Calculated properties

InAlNSb [P3m1, #156] (under uniaxial strain of +2% in the [0001] direction) was studied in PET-OMat-S (machine-learned potential), where its mean atomic volume equals 22 Å³/atom.
Cs3TaNb2O9 [P4mm] was studied in MACE-MPA-0+D3(BJ) (machine-learned potential) (remark: without LO-TO splitting), where its highest optical phonon frequency at Γ equals 835 1/cm.
Within PBE, GeSi3O8 [P-4m2, #115] (at a pressure of 6 GPa) (remark: doubtful) is found to have a directionally averaged hole effective mass (harmonic mean) of 1.820 m₀.
Within SevenNet-0 (machine-learned potential), LaBiAl2O6 [P4/mmm] is found to have a stiffness matrix element C44 of 121.5 GPa, a polycrystalline Poisson's ratio ν (Hill average) of 0.269, a speed of sound (longitudinal, polycrystalline) of 6.725 km s⁻¹, a transverse acoustic velocity vT in polycrystalline form of 3.783 km s⁻¹ and a Debye temperature ΘD from the average sound velocity of 564.4 K.
CsLaFeTaO6 [F-43m, #216] was studied in r2SCAN, where its computed E_gap equals 1.1 eV.
Within PBE, TiWN2 [R-3m] (at 6 GPa) is found to have an electronic density of states near the Fermi level (within about 0.2 eV) of 0.518 states/eV per atom and a Fermi velocity averaged over the Fermi surface of 6.141 10⁵ m/s.
Within PBEsol, Ti4GeSi7 [C2, #5] (under uniaxial strain of +3% in the [001] direction) is found to have an electronic density of states near the Fermi level (within about 0.4 eV) of 0.387 states/eV per atom, a strain energy per atom of 14.32 meV atom⁻¹ and a σ (uniaxial, tension positive) of 10.73 GPa.
Cs2HfI6 [Fm-3m] was studied in revPBE, where its computed E_gap equals 2.3 eV.
Within PBE, a 2D sheet of ScGe2SbS5 (-1% uniaxial strain along the shortest lattice vector) (remark: doubtful) is found to have an ionisation energy of 6.4 eV.
Within PBEsol, CaMg2As2 [P-3m1, #164] is found to have a G_VRH of 38.04 GPa, a polycrystalline Young's modulus (Hill) of 92.23 GPa, a stiffness matrix element C11 of 107.6 GPa, a stiffness matrix element C12 of 35.73 GPa and a stiffness matrix element C13 of 27.37 GPa.
Within rVV10, ScBaPI2 [P-6m2, #187] (at a pressure of 6 GPa) is found to have a directionally averaged hole effective mass (harmonic mean) of 0.141 m₀.
ReO3-type WO3 (under uniaxial strain of -3% in the [111] direction) was studied in PBE, where its strain energy per atom equals 7.404 meV atom⁻¹ and its σ (uniaxial, tension positive) equals -5.527 GPa.
AuCu2Pt [F-43m, #216] was studied in PBE, where its computed E_gap equals 0.0 eV.
Within PBE, Sr2SnTiO6 [I4/m, #87] is found to have a computed E_gap of 3.1 eV.
Within PBEsol, SnGe3 [P3m1, #156] is found to have an electronic density of states near the Fermi level (within about 0.2 eV) of 0.087 states/eV per atom.
Within SevenNet-0+D3(BJ) (machine-learned potential), LuScAl2O6 [P2_1/c, #14] is found to have a formation energy per atom of -3.2 eV per atom.